First-principles data

Q: What does rev-vdW-DF2 on r2SCAN+rVV10 geometries give for one He atom in non-crystalline GeSe (energetically preferred site in one glass model, centered 3.56 Å from the nearest atom of the unperturbed network, closest approach He–Se at 3.56 Å) (remark: not checked against measurements; a learned potential made the glass)?
A: The solution energy (from the free gas, negative if bound) is -0.04 eV.

Task: estimate the r2SCAN meta-GGA result for Zn in an interstitial position (Znᵢ) in Nb (columbium) (space group Im3̄m) (remark: not checked against measurements).
Answer: solution energy (against bulk Zn) 2.78 eV

Q: What does optB86b-vdW on r2SCAN geometries give for Y incorporated on the Ir sublattice (Y_Ir) in IrSi (iridium monosilicide) (space group Pnma) (remark: not checked against measurements)?
A: The solution energy (against bulk Y and bulk Ir) is 0.76 eV.

Task: estimate the HSE06 on r2SCAN geometries result for an Pd atom inserted into amorphous Si₃N₄ (charge state +2, EF at midgap, averaged over the lowest-energy site of each cell) (remark: not checked against measurements; a learned potential made the glass; the guest binds to a flaw of the glass in some cells; the glass settled further in some cells).
Answer: solution energy (against a free Pd atom) -0.16 eV

Task: estimate the r2SCAN meta-GGA result for Os incorporated on the N sublattice (Os_N) in TaN (tantalum(III) nitride) (space group P6̄m2) (remark: not checked against measurements; may not be converged with the cell's size).
Answer: solution energy (against bulk Os and N2) 12.22 eV

Q: What does PBE0-D3(BJ) on r2SCAN+rVV10 geometries give for one N2 molecule in Si-rich hydrogenated amorphous silicon nitride (a-SiN:H, 13 at.% H, Si₅₂N₅₆H₁₆ supercell) (energetically preferred site in one glass model, centered 2.39 Å from the nearest atom of the unperturbed network, closest approach N–H at 2.32 Å) (remark: not checked against measurements; the glass is a bond-switching model; for the intact gas, which may also react with the glass)?
A: The solution energy (from the free gas, negative if bound) is -0.04 eV.

Task: estimate the optB86b-vdW on r2SCAN geometries result for Ge incorporated on the Ti sublattice (Ge_Ti) in Ti₂CN (space group I4₁/amd) (chemically ordered alloy) (remark: not checked against measurements).
Answer: solution energy (against bulk Ge and bulk Ti) 5.66 eV

Task: estimate the DD-PBE0 on r2SCAN geometries result for an extra Sn atom in amorphous Ta2O5 (charge +3, Fermi level at mid-gap, mean over cells' lowest sites) (remark: not checked against measurements; a learned potential made the glass; the glass settled further in some cells).
Answer: solution energy (against a free Sn atom) -3.74 eV

Task: estimate the r2SCAN+rVV10 result for one He atom in non-crystalline Hf₂Si₂O₅N₂ (energetically preferred site in one glass model, centered 2.97 Å from the nearest atom of the unperturbed network, closest approach He–O at 2.98 Å) (remark: not checked against measurements; a learned potential made the glass).
Answer: solution energy (from the free gas, negative if bound) -0.05 eV and zero-point correction to the solution energy 0.02 eV

Task: estimate the RPBE on r2SCAN geometries result for an extra Y atom in amorphous Cu50Ta50 (relaxed from the largest voids, mean over sites) (remark: not checked against measurements; a learned potential made the glass).
Answer: solution energy (against bulk Y) 0.75 eV

Task: estimate the r2SCAN meta-GGA result for Ge incorporated on the Nb sublattice (Ge_Nb) in NbB₂ (niobium diboride) (space group P6/mmm) (remark: not checked against measurements; the ideal crystal is unstable in this method).
Answer: solution energy (against bulk Ge and bulk Nb) 5.52 eV

Q: What does r2SCAN meta-GGA give for Sb incorporated on the Sc sublattice (Sb_Sc) in Al₃Sc (scandium trialuminide) (space group Pm3̄m) (remark: not checked against measurements)?
A: The solution energy (against bulk Sb and bulk Sc) is 4.44 eV.

Task: estimate the optB86b-vdW on r2SCAN geometries result for Ga incorporated on the Hf sublattice (Ga_Hf) in HfN (hafnium(III) nitride) (space group Fm3̄m) (remark: not checked against measurements).
Answer: solution energy (against bulk Ga and bulk Hf) 4.37 eV

Task: estimate the DD-PBE0 on r2SCAN geometries result for one Be atom dissolved in the fluorosilicate dielectric (SiOF) with 7% F (charge state +1, EF at midgap, averaged over the lowest-energy site of each cell) (remark: not checked against measurements; the glass is a bond-switching model).
Answer: solution energy (against a free Be atom) -2.32 eV

Task: estimate the RPBE on r2SCAN geometries result for Na on Nb's site in NbN (space group P-6m2) (rich limits set by the pure elements or spontaneous vacancies, ignoring other compounds) (remark: not checked against measurements; a structure wasn't relaxed in its final electronic state).
Answer: solution energy (Nb-rich, Na from bulk Na) 3.58 eV and solution energy (N-rich, Na from bulk Na) 1.67 eV

Q: What does optB86b-vdW on r2SCAN geometries give for Bi incorporated on the Zr sublattice (Bi_Zr) in ZrSi₂ (zirconium disilicide) (space group Cmcm) (remark: not checked against measurements)?
A: The solution energy (against bulk Bi and bulk Zr) is 5.54 eV.